First-principles data

Formula & Space group & Method & Remark & Result \\
\hline
Au2CuSn & P-6m2, No. 187 & PET-OMat-S (machine-learned potential) & doubtful: it relaxed to a cell whose proportions differ from the given one's by over 8% & second-order elastic constant C11 75.28 GPa; second-order elastic constant C12 80.55 GPa; second-order elastic constant C13 80.07 GPa; second-order elastic constant C33 102.3 GPa; second-order elastic constant C44 34.32 GPa \\
Ba2Ag2CSe & P-6m2 & DFT-PBE & - & second-order elastic constant C11 71.88 GPa; second-order elastic constant C12 75.29 GPa; second-order elastic constant C13 25.43 GPa; second-order elastic constant C33 62.41 GPa; second-order elastic constant C44 20.89 GPa \\
cubic Laves phase HfNi2 & - & DFT-PBEsol & doubtful & second-order elastic constant C11 307.3 GPa; second-order elastic constant C12 142.5 GPa; Poisson's ratio νH in the Hill approximation 0.296; longitudinal acoustic velocity (polycrystalline average) 5.111 km s⁻¹ \\
ScZnAlC2 & P-4m2 & MACE-MPA-0 (machine-learned potential) & - & second-order elastic constant C11 167.7 GPa; second-order elastic constant C12 170.0 GPa; second-order elastic constant C13 67.71 GPa; second-order elastic constant C33 177.8 GPa; second-order elastic constant C44 -27.05 GPa \\